{"formula": "Sc2RuIn", "sg": "P4/mmm", "case": "(001)-oriented single crystal, current direction [100], completely diffuse boundary scattering at the surfaces", "xc": "r2SCAN + a Boltzmann size-effect model", "remark": "not checked against measurements; its bulk resistivity comes from a calculation that missed its lab check", "resistivity of a 5 nm wide square wire at 295 K [μΩ cm]": 36.8, "resistivity of a 10 nm wide square wire at 295 K [μΩ cm]": 28.3, "resistivity of a 20 nm wide square wire at 295 K [μΩ cm]": 23.4}
{"formula": "diamond cubic Si", "sg": "Fd-3m", "case": "B on Si's site next to interstitial Mn, charge +1, C3v symmetry", "xc": "r²SCAN", "average distance between the defect B and its 4 neighbouring Si atoms in a supercell of 64 lattice sites sampled at a single k-point [angstrom]": 2.157, "total spin magnetic moment [μB]": 5}
{"formula": "the gas-phase dissociative electron attachment e⁻ + LaCl2(NCO) → LaCl2⁻ + NCO", "xc": "ωB97M-V//ωB97X-D3(BJ)", "remark": "not checked against measurements", "thermochemical onset at 0 K [eV]": 4.02}
{"formula": "a-In–Ga–Zn–O with cation ratio In:Ga:Zn = 1:1:2", "case": "90 O atoms, quenched, defect-free, sample ID 6", "xc": "r²SCAN", "remark": "not checked against measurements; a learned potential made the glass", "mean initial-state 1s binding energy of the 3 O atoms bound to 1 In and 2 Ga minus that of all O atoms [eV]": 0.00, "mean O 1s core-level binding-energy shift for the 8 sites with 1 In, 1 Ga and 1 Zn nearest neighbors (initial state, relative to the mean of all O sites) [eV]": -0.18, "mean O 1s core-level binding-energy shift for the 13 sites with 1 In, 1 Ga and 2 Zn nearest neighbors (initial state, relative to the mean of all O sites) [eV]": 0.14, "mean initial-state 1s binding energy of the 9 O atoms bound to 1 In and 3 Zn minus that of all O atoms [eV]": -0.04, "initial-state O 1s core-level shift (CLS) from the mean binding energy of all O sites, averaged over the 3 with 4 Zn nearest neighbours [eV]": 0.08}
{"formula": "aqueous cleavage of the Si-Si bond of SiH2-SiH2 in the ring SiH2(SiH2)3 (a cluster model of amorphous silicon) by water", "case": "direct mechanism in pure water, no adduct, 3 extra explicit H2O", "xc": "ωB97M-V/SMD//B3LYP-D4", "remark": "this method missed its lab check; the change with temperature is unreliable", "overall free-energy barrier ΔG‡ (80 °C, largest climb from the reactants or any earlier minimum) [kJ/mol]": 97.0, "log10 of the Eyring rate constant per bond (s⁻¹) in pure water at 80 °C": -1.5, "overall free-energy barrier ΔG‡ (160 °C, largest climb from the reactants or any earlier minimum) [kJ/mol]": 108.5, "log10 of the Eyring rate constant per bond (s⁻¹) in pure water at 160 °C": -0.1}
{"formula": "SiBCN glass (H atomic fraction 8%, model stoichiometry Si28B24N54C8H10)", "case": "one CH4 molecule, at one cell's bottleneck, in a ring of 5 Si, 3 B, 2 C and 6 N atoms, centred 1.58 Å from the nearest atom of the undisturbed glass, closest contact H to B 1.81 Å", "xc": "transition-state theory on r2SCAN+rVV10", "remark": "not checked against measurements; the glass is a bond-switching model; for the intact gas, which may also react with the glass; uncertain by an order of magnitude or more; a real film may be far more permeable", "log₁₀[P/(mol m⁻¹ s⁻¹ Pa⁻¹)] (that cell, dilute gas, 200 °C)": -34.4, "log₁₀[P/(mol m⁻¹ s⁻¹ Pa⁻¹)] (that cell, dilute gas, 400 °C)": -28.7}
{"formula": "a-In–Ga–Zn–O with cation ratio In:Ga:Zn = 10:1:1", "case": "O atom (bonded to 4 In; 2.78 Å from the defect) at an O vacancy (charge 0; the missing O was bonded to 3 In; nearest metals In at 1.9 Å, In at 2.0 Å, In at 2.3 Å, In at 3.5 Å and In at 3.8 Å)", "xc": "r²SCAN", "remark": "such values missed their lab check; a learned potential made the glass; it may ionize in a larger cell", "oxygen-17 quadrupolar coupling C_Q [MHz]": -2.28, "EFG tensor asymmetry": 0.76}
{"formula": "alpha-Al2O3", "sg": "R-3c", "case": "antimony on the aluminum site, charge -2, atom: Al with 6 O at 1.88 to 2.21 Å, 2.7 Å from the defect", "xc": "r2SCAN ΔSCF", "remark": "such values missed their lab check, which had only other elements; less sure, as charge may have moved towards the hole", "change in aluminum 2p binding energy from its perfect-crystal value [eV]": -0.96, "core-hole screening component of the aluminum 2p XPS chemical shift vs. the defect-free crystal [eV]": -0.51}
{"formula": "W", "sg": "Im-3m", "case": "unsupported nanowire of diameter 0.94 nm with its axis along [111], made, 12-atom repeat unit", "xc": "r²SCAN", "remark": "this method missed its lab check on elements' work functions", "WF [eV]": 4.46}
{"formula": "tetragonal polymorph of ZrO2 (P42/nmc) with silicon replacing 6.25% of the host cations", "case": "lattice-matched to the polar phase's (111) plane under -2% biaxial strain, own minimum-energy orientation, cation disorder from a single Zr30Si2O64 SQS", "xc": "r2SCAN+rVV10", "Si effective coordination number": 4.0, "mean bond length at Si sites [angstrom]": 1.671, "Zr effective coordination number": 6.4, "mean bond length at Zr sites [angstrom]": 2.136, "O effective coordination number": 3.0, "mean bond length at O sites [angstrom]": 2.076}
{"formula": "rutile TiO2", "sg": "P42/mnm", "case": "chromium in an interstitial position, under the most favourable growth conditions for the dopant, Δμ_Cr = -0.58 eV relative to the elemental phase", "xc": "r2SCAN with HSE06 band edges", "remark": "a lower state may be missing; not checked against measurements", "ΔEf(q = +5) with the Fermi energy at the VBM [eV]": -10.19, "ΔEf(q = +4) with the Fermi energy at the VBM [eV]": -9.33, "ΔEf(q = +3) with the Fermi energy at the VBM [eV]": -8.05, "ΔEf(q = +2) with the Fermi energy at the VBM [eV]": -5.23, "formation energy (EF = Eg/2) [eV]": -2.98}
{"formula": "prereaction complex for the ligand exchange WCl5(g) + SiH3N(CH3)2(g) → W(N(CH3)2)Cl4(g) + SiH3Cl(g)", "case": "doublet state", "xc": "PBE0-D3(BJ)//ωB97X-D3(BJ)", "remark": "not checked against measurements; strong spin-orbit coupling is left out", "enthalpy relative to the separated reactants at 298 K [kJ/mol]": -80.7}
{"formula": "gas-phase reaction CH3CH(CH3)NCCH2 → CH3CHCH2 + CH2CNH", "xc": "transition-state theory on ωB97M(2)//ωB97M-V with Lindemann falloff", "remark": "the same calculation in ωB97M-V missed its lab check on main-group rates", "log10 of the pressure-dependent rate constant in s⁻¹ at 300 °C and 100 Pa of N2": -11.5}
{"formula": "NCO⁻ formation from Se(NCO)2 by gas-phase DEA with loss of neutral Se(NCO)", "xc": "PBE0-D3(BJ)//ωB97X-D3(BJ)", "remark": "not checked against measurements", "thermochemical onset at 0 K [eV]": -0.93}
{"formula": "IrCl(CO) adsorbed on the Ir(111) surface", "xc": "rev-vdW-DF2", "Bader charge on the adsorbate (net) [e]": -0.34, "adsorption-induced work function shift Δφ for a surface area of 1.03 nm² per adsorbate [eV]": -0.03, "largest harmonic frequency of the adsorbed species [cm⁻¹]": 1801}
{"formula": "Si-O bond breaking by the HF/H3O⁺ pair in the water-solvated Si(CH3)2F-OSiH3 cluster model of a low-dielectric-constant organosilicate", "case": "3 more waters included explicitly, 1 mol dm⁻³ etchant with its components already associated, proceeds directly with no adduct", "xc": "PBE0-D3(BJ)/SMD//B3LYP-D4", "remark": "this method missed its lab check", "ΔG of the reactant complex vs. separated reactants (25 °C) [kJ/mol]": 27.7, "transition-state free energy at 25 °C for silicon–fluorine bond formation, silicon–oxygen bond cleavage and 3 hydrogen transfers, referenced to infinitely separated reactants [kJ/mol]": 92.4, "relative Gibbs energy of the post-reaction complex (25 °C, separated reactants as zero) [kJ/mol]": 22.4}
{"formula": "free pair of neutral neon and gallium atoms", "case": "Φ = V/VC, with VC the bare-nucleus Coulomb repulsion, lowest electronic state found", "xc": "scalar-relativistic r2SCAN", "remark": "not checked against measurements", "Coulomb screening function at an internuclear distance of 0.15 Å": 0.349, "Coulomb screening function at an internuclear distance of 0.2 Å": 0.266, "Coulomb screening function at an internuclear distance of 0.25 Å": 0.213, "Coulomb screening function at an internuclear distance of 0.3 Å": 0.169, "Coulomb screening function at an internuclear distance of 0.35 Å": 0.133, "Coulomb screening function at an internuclear distance of 0.4 Å": 0.105}
{"formula": "isolated Ru atom on substrate-free 1H-MoS2 single layer with a through-thickness S divacancy, one S atom missing from each face at the same lateral site", "xc": "HSE06+rVV10 on r2SCAN+rVV10 geometries", "remark": "the same calculation in r2SCAN+rVV10 missed its lab check", "Eb at the lowest-energy site, relative to the free atom (positive = bound) [eV]": 4.55, "energy at the top of the pass-through barrier, relative to the atom far from the sheet [eV]": -1.84, "energy change from an adatom on the pristine sheet to the most stable site [eV]": -2.06, "energy change from an adatom on the pristine sheet to the transition state for crossing the sheet [eV]": 0.65}
{"formula": "the aqueous reaction H2O + GeCl(OH)2(OGeH3) → GeH3(OH) + GeCl(OH)3", "case": "undissociated molecules at 1 mol/L in pure water, no explicit solvent", "xc": "LC-ωPBE-D3(BJ)/SMD//B3LYP-D4", "remark": "checked against only a few measurements", "change in Gibbs energy on reaction at 25 °C [kJ/mol]": -0.6}
{"formula": "Si(CH3)3-OSi(CH3)3 in an aqueous medium", "case": "reactant state, dash marks the bond to be attacked", "xc": "B3LYP-D4/C-PCM", "Si–O distance to the leaving group [angstrom]": 1.661}
{"formula": "dissociative attachment of a free electron to SiHFClI (gas phase, products SiHFCl⁻ and I)", "xc": "CCSD(T)//ωB97X-D3(BJ)", "remark": "not checked against measurements", "thermochemical onset at 0 K [eV]": 1.16}
{"formula": "sinoite (Si2N2O)", "case": "fluorine-vacancy pair (F_O–Vac_Si), charge -1, spin 1, about C1 symmetry, nucleus: Si with 1 O at 1.63 Å and 3 N at 1.69 to 1.74 Å, 1.69 Å from the atom with the most spin", "xc": "r2SCAN on HSE06 geometries", "remark": "the isotropic part lacks core polarization", "Fermi-contact hyperfine coupling a for silicon-29 [MHz]": 15.7, "b(²⁹Si) (A∥ = a + 2b) [MHz]": -1.08}
{"formula": "the aqueous cleavage of the Si-O bond of Si(OH)2-O in the ring Si(OH)2O(Si(OH)2O)3 (a cluster model of SiO2) by water (helped by H3PO4)", "case": "3 further explicit waters, etchant at 1 mol/L, associative path", "xc": "PBE0-D3(BJ)/SMD//B3LYP-D4", "remark": "this method missed its lab check", "ΔG of the reactant complex vs. separated reactants (25 °C) [kJ/mol]": -30.9, "G_rel of the 1st TS (forming Si–O bond, 25 °C, zero at separated reactants) [kJ/mol]": 51.1, "Gibbs free energy change for forming the intermediate adduct from the separated reactants at 25 °C [kJ/mol]": 22.7, "ΔG(TS2, Si–O cleavage + 3 H transfers) vs. separated reactants at 25 °C [kJ/mol]": 55.0, "relative Gibbs energy of the post-reaction complex (25 °C, separated reactants as zero) [kJ/mol]": 10.3}
{"formula": "fcc copper (110) surface with 8.3 oxygen atoms per square nanometer, deposited at random sites and annealed", "case": "mean value from 2 model surfaces, 108 Å² per periodic surface cell", "xc": "LAK + Boltzmann transport", "remark": "the same calculation in r2SCAN missed its lab check", "fraction of drift momentum lost in surface scattering, 1 - p (0 if specular)": 0.426, "direction-averaged (ρ − ρ_bulk)·d per surface of a thick film [μΩ cm nm]": 5.62, "Δρ·d per surface, thick-film limit, I ∥ [1-10] [μΩ cm nm]": 5.14, "Δρ·d per surface, thick-film limit, I ∥ [001] [μΩ cm nm]": 6.10}
{"formula": "gas-phase reaction WEtF5 → WF5 + Et", "xc": "a collision-limit estimate on PBE0-D3(BJ)", "remark": "not checked against measurements", "upper-bound log10 k(p→∞) at 200 °C, with k in s⁻¹": -0.3, "upper-bound log10 k(p→∞) at 300 °C, with k in s⁻¹": 3.3, "upper-bound log10 k(p→∞) at 400 °C, with k in s⁻¹": 5.8}
{"formula": "wurtzite AlN", "sg": "P63mc", "case": "nitrogen self-interstitial, charge 0, spin 1/2, about Cs symmetry, nucleus: N with 4 Al at 1.85 to 1.92 Å, 3.72 Å from the atom with the most spin, mean of 2 alike", "xc": "PBEsol on HSE06 geometries", "¹⁴N isotropic hyperfine coupling constant [MHz]": 3.58, "nitrogen-14 anisotropic hyperfine parameter (A∥ − a)/2 [MHz]": 1.49, "quadrupolar coupling constant CQ for nitrogen-14 [MHz]": -0.54, "integrated spin magnetization in the atom's Voronoi volume [electrons]": 0.027}
{"formula": "H-terminated Ge(001)-(2×1) except at the reaction site", "case": "reaction Ge2H6(g) → Ge2H5* + H* (dissociative adsorption) at the two atoms of one dimer (bare Ge and bare Ge), surface supercell of 2.56 nm²", "xc": "RPBE//r2SCAN+rVV10", "remark": "not checked against measurements", "pre-reaction adsorption energy, negative when bound [eV]": 0.24, "energy of the product relative to the separated reactants [eV]": -0.97}
{"formula": "amorphous InGaZnO4 quenched at 3 K/ps", "case": "Ga atom (bonded to 4 O; 3.87 Å from the defect) at an O vacancy (charge 0; the missing O was bonded to 2 In and 1 Zn; nearest metals Zn at 1.6 Å, In at 1.9 Å, In at 1.9 Å, Ga at 3.3 Å and Zn at 3.6 Å)", "xc": "HSE06 on r2SCAN geometries", "remark": "such values missed their lab check; a learned potential made the glass", "nuclear quadrupole coupling constant C_Q of ⁷¹Ga [MHz]": -10.8}
{"formula": "short-circuited Mo(110)/Hf0.5Zr0.5O2(001)/Mo(110) capacitor with a polar Pca2_1 film", "case": "8 cation planes thick, ordered alloy, bcc Mo strained to fit the film, abrupt single-domain model, polarization counted from cubic fluorite, polarized from bottom to top, with one O vacancy between cation planes 2 and 3 from the bottom, on a site that is fourfold in the bulk, one per 79 Å², neutral cell, planes counted from the interface that the polarization points away from", "xc": "r2SCAN+rVV10", "remark": "not checked against measurements", "DOS(EF) of cation plane 7 [per eV per cation]": 0.0085, "DOS(EF) of cation plane 8 [per eV per cation]": 0.17}
{"formula": "gas-phase dissociative ionization e⁻ + GeCl4(PMe3) → GeCl3(PMe3)⁺ + Cl + 2 e⁻", "xc": "B2GP-PLYP-D3(BJ)//ωB97X-D3(BJ)", "remark": "not checked against measurements", "thermochemical onset at 0 K [eV]": 8.87}
{"formula": "Ta", "sg": "P42/mnm", "case": "interstitial cobalt diffusion", "xc": "optB86b-vdW on r2SCAN geometries", "remark": "the same calculation in r2SCAN missed its lab check", "E_saddle,max − E_sub [eV]": 2.65}
{"formula": "Al(N(CH3)2)2Cp adsorbed on Al-terminated Al3Ti(110)", "xc": "rev-vdW-DF2", "change in zero-point vibrational energy (ZPVE) upon adsorption [eV]": 0.07, "Bader charge on the adsorbate (net) [e]": -1.18, "adsorption-induced work function shift Δφ for a surface area of 1.87 nm² per adsorbate [eV]": -0.66, "largest harmonic frequency of the adsorbed species [cm⁻¹]": 3160}